Computed values

Crystal & Space group & Functional & net spin moment [μB/atom] \\
\hline
ScGe4Te2 & P-3m1 & r2SCAN meta-GGA & 0.0 \\